With a collision-limit estimate on PBE0-D3(BJ), we obtain for the gas-phase reaction WF5(OH) → WF5 + OH (remark: not checked against measurements) a log10 of an upper bound on the high-pressure rate constant in s⁻¹ (200 °C) of -25.0, a log10 of an upper bound on the high-pressure rate constant in s⁻¹ (300 °C) of -17.5 and a log10 of an upper bound on the high-pressure rate constant in s⁻¹ (400 °C) of -12.2.

Calculations on the gas-phase reaction TeHPh → TeH + Ph with a collision-limit estimate on PBE0-D3(BJ) (remark: not checked against measurements; spin-orbit coupling is treated only roughly) yield a log10 of an upper bound on the high-pressure rate constant in s⁻¹ (200 °C) of -11.3, a log10 of an upper bound on the high-pressure rate constant in s⁻¹ (300 °C) of -6.3 and a log10 of an upper bound on the high-pressure rate constant in s⁻¹ (400 °C) of -2.8.

Calculations on the gas-phase reaction MoO3 → MoO2 + O with a collision-limit estimate on ωB97M-V//PBE0-D3(BJ) (remark: not checked against measurements) yield a log10 of an upper bound on the high-pressure rate constant in s⁻¹ (200 °C) of -43.4, a log10 of an upper bound on the high-pressure rate constant in s⁻¹ (300 °C) of -32.7 and a log10 of an upper bound on the high-pressure rate constant in s⁻¹ (400 °C) of -25.2.

With a collision-limit estimate on ωB97M(2)//PBE0-D3(BJ), we obtain for the gas-phase reaction PtCl3 → PtCl2 + Cl (remark: not checked against measurements; spin-orbit coupling is treated only roughly) a log10 of an upper bound on the high-pressure rate constant in s⁻¹ (200 °C) of -5.1, a log10 of an upper bound on the high-pressure rate constant in s⁻¹ (300 °C) of -1.6 and a log10 of an upper bound on the high-pressure rate constant in s⁻¹ (400 °C) of 0.9.

Calculations on the gas-phase reaction TaCl4(Me-amd) → TaCl4 + Me-amd (Me-amd: N,N'-dimethylacetamidinato) with a collision-limit estimate on ωB97M(2)//PBE0-D3(BJ) (remark: not checked against measurements) yield a log10 of an upper bound on the high-pressure rate constant in s⁻¹ (200 °C) of -24.5, a log10 of an upper bound on the high-pressure rate constant in s⁻¹ (300 °C) of -16.8 and a log10 of an upper bound on the high-pressure rate constant in s⁻¹ (400 °C) of -11.4.

Calculations on the gas-phase reaction Re(CF3)(CO)5 → Re(CO)5 + CF3 with a collision-limit estimate on PBE0-D3(BJ) (remark: not checked against measurements) yield a log10 of an upper bound on the high-pressure rate constant in s⁻¹ (200 °C) of -9.2, a log10 of an upper bound on the high-pressure rate constant in s⁻¹ (300 °C) of -4.3 and a log10 of an upper bound on the high-pressure rate constant in s⁻¹ (400 °C) of -0.9.

Calculations on the gas-phase reaction GeCl3(Me-amd) → GeCl2(Me-amd) + Cl (Me-amd: N,N'-dimethylacetamidinato) with a collision-limit estimate on PBE0-D3(BJ) (remark: not checked against measurements) yield a log10 of an upper bound on the high-pressure rate constant in s⁻¹ (200 °C) of -22.0, a log10 of an upper bound on the high-pressure rate constant in s⁻¹ (300 °C) of -15.1 and a log10 of an upper bound on the high-pressure rate constant in s⁻¹ (400 °C) of -10.2.

With a collision-limit estimate on ωB97M-V//PBE0-D3(BJ), we obtain for the gas-phase reaction GaBr3 → GaBr2 + Br (remark: not checked against measurements) a log10 of an upper bound on the high-pressure rate constant in s⁻¹ (200 °C) of -18.9, a log10 of an upper bound on the high-pressure rate constant in s⁻¹ (300 °C) of -12.6 and a log10 of an upper bound on the high-pressure rate constant in s⁻¹ (400 °C) of -8.1.

Calculations on the gas-phase reaction Mg(allyl)2 → Mg(allyl) + allyl with a collision-limit estimate on ωB97M-V//PBE0-D3(BJ) (remark: not checked against measurements) yield a log10 of an upper bound on the high-pressure rate constant in s⁻¹ (200 °C) of -6.0, a log10 of an upper bound on the high-pressure rate constant in s⁻¹ (300 °C) of -1.6 and a log10 of an upper bound on the high-pressure rate constant in s⁻¹ (400 °C) of 1.5.

With a collision-limit estimate on ωB97M(2)//PBE0-D3(BJ), we obtain for the gas-phase reaction Y(allyl)3 → Y(allyl)2 + allyl (remark: not checked against measurements) a log10 of an upper bound on the high-pressure rate constant in s⁻¹ (200 °C) of -14.2, a log10 of an upper bound on the high-pressure rate constant in s⁻¹ (300 °C) of -8.2 and a log10 of an upper bound on the high-pressure rate constant in s⁻¹ (400 °C) of -4.0.

Calculations on the gas-phase reaction MoCp(allyl)(CO)2 → Mo(allyl)(CO)2 + Cp with a collision-limit estimate on ωB97M(2)//PBE0-D3(BJ) (remark: not checked against measurements; far from the other functionals; a ground state's spin is unsure) yield a log10 of an upper bound on the high-pressure rate constant in s⁻¹ (200 °C) of -35.5, a log10 of an upper bound on the high-pressure rate constant in s⁻¹ (300 °C) of -25.5 and a log10 of an upper bound on the high-pressure rate constant in s⁻¹ (400 °C) of -18.6.

Calculations on the gas-phase reaction MoBr3 → MoBr2 + Br with a collision-limit estimate on ωB97M-V//PBE0-D3(BJ) (remark: not checked against measurements) yield a log10 of an upper bound on the high-pressure rate constant in s⁻¹ (200 °C) of -16.9, a log10 of an upper bound on the high-pressure rate constant in s⁻¹ (300 °C) of -11.0 and a log10 of an upper bound on the high-pressure rate constant in s⁻¹ (400 °C) of -6.8.

Calculations on the gas-phase reaction ReO3Me → ReO2Me + O with a collision-limit estimate on ωB97M-V//PBE0-D3(BJ) (remark: not checked against measurements; a ground state's spin is unsure) yield a log10 of an upper bound on the high-pressure rate constant in s⁻¹ (200 °C) of -49.8, a log10 of an upper bound on the high-pressure rate constant in s⁻¹ (300 °C) of -38.0 and a log10 of an upper bound on the high-pressure rate constant in s⁻¹ (400 °C) of -29.7.

Calculations on the gas-phase reaction AlF3(NH2Me) → AlF3 + MeNH2 with a collision-limit estimate on ωB97M(2)//PBE0-D3(BJ) (remark: not checked against measurements) yield a log10 of an upper bound on the high-pressure rate constant in s⁻¹ (200 °C) of -2.0, a log10 of an upper bound on the high-pressure rate constant in s⁻¹ (300 °C) of 1.4 and a log10 of an upper bound on the high-pressure rate constant in s⁻¹ (400 °C) of 3.9.

Calculations on the gas-phase reaction MoOBr4 → MoOBr3 + Br with a collision-limit estimate on r²SCAN-D4//PBE0-D3(BJ) (remark: not checked against measurements) yield a log10 of an upper bound on the high-pressure rate constant in s⁻¹ (200 °C) of 0.2, a log10 of an upper bound on the high-pressure rate constant in s⁻¹ (300 °C) of 3.2 and a log10 of an upper bound on the high-pressure rate constant in s⁻¹ (400 °C) of 5.3.

With a collision-limit estimate on ωB97M(2)//PBE0-D3(BJ), we obtain for the gas-phase reaction HfCp(NEt2)3 → HfCp(NEt2)2 + NEt2 (remark: not checked against measurements) a log10 of an upper bound on the high-pressure rate constant in s⁻¹ (200 °C) of -20.5, a log10 of an upper bound on the high-pressure rate constant in s⁻¹ (300 °C) of -13.2 and a log10 of an upper bound on the high-pressure rate constant in s⁻¹ (400 °C) of -8.2.